First-principles data

When orthorhombic Zn$_{5}$Rb$_{2}$Sb$_{4}$ (#63) is calculated with r2SCAN+rVV10, the plasma frequency along b is 0.46 eV, the plasma frequency along c is 0.56 eV and the highest plasma frequency of any direction is 0.66 eV.

When rhombohedral Y$_{2}$TeI$_{2}$ (#166) is calculated with r2SCAN+rVV10, the plasma frequency along b is 3.80 eV, the plasma frequency along c is 0.41 eV and the highest plasma frequency of any direction is 3.80 eV.

When trigonal SbTe (#164) is calculated with DFT-r2SCAN, the plasma frequency along b is 0.52 eV, the plasma frequency along c is 0.29 eV and the mean plasma frequency within the layers in r2SCAN is 0.52 eV.

When rhombohedral Sc$_{3}$C$_{2}$ (#166) is calculated with r2SCAN+rVV10, the plasma frequency along b is 2.48 eV, the plasma frequency along c is 0.28 eV and the highest plasma frequency of any direction is 2.48 eV.